Si, N_i–Te_Si, charge +1, Cs symmetry, local vibrational mode: the 3rd highest of 3, mostly of atoms other than the defect's N by r2SCAN meta-GGA → vibrational frequency in the harmonic approximation 599 cm-1, harmonic frequency calculated in the 64-atom host supercell with one k-point 602 cm-1, harmonic wavenumber after ¹⁴N → ¹⁵N isotopic substitution at the defect N atom 598 cm-1, harmonic vibrational frequency with silicon-30 substituted for silicon-28 at a site 1.76 Å from the defect's nitrogen atom 589 cm-1
hydroxylated α-cristobalite SiO2(101) (single silanols, 4.9 OH/nm²), band of the rock of CH3 bonded to N (mixed with the bend of CH bonded to two C and Hf; the 3rd highest in wavenumber of 3 such; 4 modes per cell) at the reacting site after the step O-H* + HfCp(NMe2)3 → O-Hf(C5H5)(NMe2)2* + HNMe2, 1.6 nm² per periodic cell by r2SCAN+rVV10 (remark: such values missed their lab check in r2SCAN+rVV10; the product may have lower forms) → mean harmonic wavenumber weighted by IR intensity 1082 cm-1, harmonic freq. (deuterated, H → D) 828 cm-1